First-principles data

compound  space group  case  functional  remark  result
orthorhombic La5IrGa2  Pbam  neutral La monovacancy (VLa) (next to 2 Ir), 32-site supercell  r2SCAN+D3(BJ)  -  mean density of states in a window of roughly ±0.4 eV centred on E_F 0.934 states/eV per atom
tetragonal La2Ir3PdAl4  P-4m2  neutral Al self-interstitial (Al_i), 40-site supercell  rev-vdW-DF2  -  mean density of states in a window of roughly ±0.4 eV centred on E_F 0.607 states/eV per atom
monoclinic Mn27Co2  Cm  large pair separation  TM  doubtful  mean density of states in a window of roughly ±0.4 eV centred on E_F 1.027 states/eV per atom; DOS spin polarization near E_F 4.26 %; M_tot per cell 26.74 μB; largest local magnetic moment (spin contribution) 3.456 μB
rhombohedral La2Co3Ir  R-3m  -  r2SCAN+rVV10  -  mean density of states in a window of roughly ±0.4 eV centred on E_F 1.232 states/eV per atom
tetragonal TaPd  P4/mmm  neutral Pd monovacancy (VPd), 32-site supercell  HSE06  -  mean density of states in a window of roughly ±0.4 eV centred on E_F 0.609 states/eV per atom
hexagonal Ta2CN  P-6m2  neutral Ta monovacancy (VTa), 36-site supercell  PBEsol  -  mean density of states in a window of roughly ±0.4 eV centred on E_F 0.490 states/eV per atom
A15 Cr3Ge  -  Pt dopant on a Ge site (PtGe), 1 in every 8 substituted  r2SCAN  -  mean density of states in a window of roughly ±0.4 eV centred on E_F 0.748 states/eV per atom
triclinic Y2C2Se  P-1  Ta dopant on an Y site (TaY), 1 in every 12 substituted  r2SCAN  -  mean density of states in a window of roughly ±0.4 eV centred on E_F 0.294 states/eV per atom
TaSiC2  R3m  neutral C vacancy (site 3 of 8), 48-atom cell  r2SCAN  -  mean density of states in a window of roughly ±0.4 eV centred on E_F 0.280 states/eV per atom
Y2Ir4GeSi3  P-4m2  neutral Si interstitial, 30-atom cell  r2SCAN-L  -  mean density of states in a window of roughly ±0.4 eV centred on E_F 0.392 states/eV per atom
Ti4InBiN2  P-6m2  B substituting for N, 1 in 8  HISS  -  mean density of states in a window of roughly ±0.4 eV centred on E_F 0.449 states/eV per atom
tetragonal Ti2MoAl5  P4/mmm  neutral Mo monovacancy (VMo), 32-site supercell  PBEsol  -  mean density of states in a window of roughly ±0.4 eV centred on E_F 0.668 states/eV per atom
hexagonal SrZn5  P6/mmm  Ga dopant on a Zn site (GaZn) (6-fold site), 1 in every 30 substituted  HSE06  -  mean density of states in a window of roughly ±0.4 eV centred on E_F 0.326 states/eV per atom
orthorhombic La2PtGe3  Pmm2  Ca dopant on a La site (CaLa) (next to 8 Ge and 4 Pt), 1 in every 8 substituted  r2SCAN  -  mean density of states in a window of roughly ±0.4 eV centred on E_F 0.393 states/eV per atom
TaWS2Se2  R3m  Te substituting for Se (next to 3 W), 1 in 8  TM  doubtful: the average over energy may be far from the value at the Fermi level itself, and can even change the other way  mean density of states in a window of roughly ±0.4 eV centred on E_F 0.355 states/eV per atom
cubic Ta3Ir  Pm-3n  Pt dopant on an Ir site (PtIr), 1 in every 8 substituted  rVV10  -  mean density of states in a window of roughly ±0.4 eV centred on E_F 0.629 states/eV per atom
cubic Ca3InO  Pm-3m  Na dopant on a Ca site (NaCa), dopant: Na, 4.17%  LDA  -  mean density of states in a window of roughly ±0.4 eV centred on E_F 0.568 states/eV per atom
tetragonal Ir4Cu  I4/m  Ag dopant on an Ir site (AgIr), dopant: Ag, 3.12%  rMS-RPBEl  -  mean density of states in a window of roughly ±0.4 eV centred on E_F 0.920 states/eV per atom
antiperovskite Co4N  -  Ir dopant on a Co site (IrCo) (12-fold site), 1 in every 32 substituted  PBEsol  -  mean density of states in a window of roughly ±0.4 eV centred on E_F 1.199 states/eV per atom; DOS spin polarization near E_F -67.67 %; M_tot per cell 48.88 μB; largest local magnetic moment (spin contribution) 1.955 μB
Sr2Pt4Ga3Bi  C222  Zn substituting for Ga (4-fold site), 1 in 9  BLYP  -  mean density of states in a window of roughly ±0.4 eV centred on E_F 0.447 states/eV per atom
Ru2Cu7Al3  P3m1  neutral Al-on-Ru antisite (next to 4 Al, 9 Cu and 1 Ru), 36-atom cell  PBEsol  -  mean density of states in a window of roughly ±0.4 eV centred on E_F 0.437 states/eV per atom
trigonal BaCaCu2Si2  P-3m1  -  PBEsol  doubtful  mean density of states in a window of roughly ±0.4 eV centred on E_F 0.584 states/eV per atom
monoclinic Sc6SbS4  P2_1/m  -  r2SCAN+SOC  -  mean density of states in a window of roughly ±0.4 eV centred on E_F 0.586 states/eV per atom
orthorhombic Ca2NbPt3Ge4  C222  Si dopant on a Ge site (SiGe) (site 3 of 3), 1 in every 12 substituted  HISS  -  mean density of states in a window of roughly ±0.4 eV centred on E_F 0.325 states/eV per atom